Computed values

PBEsol predicts that vacancy-compensated antipolar Pbca-Hf$_{0.5}$Zr$_{0.5}$O$_2$ (3.12 cation% La, 3.12 cation% Ga, 1.56% of O sites vacant) (fully relaxed Hf$_{15}$Zr$_{15}$LaGaO$_{63}$ supercell, one special quasi-random structure) (remark: not checked against measurements) has an energy relative to the polar orthorhombic Pca2_1 phase of -15.6 meV per formula unit.
r2SCAN predicts that Ru (space group P6$_3$/mmc, No. 194) (constant hydrostatic P = −2 GPa, tension ∥ [0001], other σ$_{ij}$ relaxed, σ and ε referenced to the state under P alone) (remark: past the first instability in r2SCAN) has a lateral strain in the [2-1-10] direction at 22.5% elongation of -3.6 %.
ωB97M-V//ωB97X-D3(BJ) predicts that the electron-induced cleavage of a free (CH$_2$SiH$_3$)$_2$ molecule into neutral SiH$_3$CH$_2$CH$_2$, the SiH$_3$⁺ fragment ion and 2 outgoing electrons (parent molecule: 1,4-disilabutane) (remark: not checked against measurements) has an E$_{th}$ (thermochemical, 0 K) of 11.52 eV.
transition-state theory on optB88-vdW//r2SCAN+rVV10 predicts that tricarbonyl(trimethylenemethane)ruthenium adsorbed on a full inhibitor layer of butanoic acid (bound by nPrCOOH + OH* → C4H7O2* + H2O; 3.4 per nm²), less one molecule per cell, on a-SiO$_2$ slab with 4.1 surface OH per nm² (1.45 nm² periodic slab model) (remark: not checked against measurements; one patch of a glass that a learned potential made; the slab has a lower form; with estimated vibrations) has an Arrhenius parameter E$_a$ of molecular desorption at 250 °C of 0.69 eV, a log10 of the molecular desorption rate constant in s⁻¹ at 150 °C of 9.3, a log10 of the molecular desorption rate constant in s⁻¹ at 250 °C of 10.9 and a log10 of the molecular desorption rate constant in s⁻¹ at 350 °C of 12.0.